At the optB88-vdW//r²SCAN+rVV10 level, the reaction Mo(PhEt)2 → Mo(PhEt)* + PhEt (Mo(PhEt)2 = bis(ethylbenzene)molybdenum) on (101) face of α-cristobalite (SiO$_{2}$) bearing 4.9 single silanol groups per square nanometer (1.63 nm² of surface per supercell) (remark: not checked against measurements) shows a reaction energy between isolated reactants and isolated products of 2.12 eV.

According to optB88-vdW//r²SCAN+rVV10, the reaction HfCl4 → HfCl3* + Cl* at a full inhibitor layer of methanethiol (bound by MeSH + OH* → CH3S* + H2O; 3.3 per nm²) on a-HfO$_{2}$ slab with 6.7 surface OH per nm² (1.19 nm² of surface per supercell) (remark: not checked against measurements; one patch of a glass that a learned potential made) has a reaction energy from the separated reactants to the adsorbed products of -1.30 eV.